Q: What does HSE give for an interstitial H atom (H$_\text{i}$) in Rb$_2$GeS$_3$ [C2/m, monoclinic]?
A: The ε(1+/1-) − E$_v$ is 2.12 eV and the E$_c$ − ε(1+/1-) is 1.27 eV.

Task: estimate the PBE0 result for a Zr dopant on an Y site (Zr$_\text{Y}$) in cubic yttrium oxide [Ia-3, cubic].
Answer: ε(1+/0) − E$_v$ 5.52 eV and ε(0/1-) − E$_v$ 5.71 eV